Q: What does rVV10 give for TiTaS3Se (space group P3m1) (remark: without LO-TO splitting)?
A: The highest optical phonon frequency at Γ is 360 cm-1.